The (11-20) surface of MgLa2HfO6 [R-3] (8.6 Å film) was studied in r²SCAN, where its valence band maximum below the vacuum level equals 5.97 eV.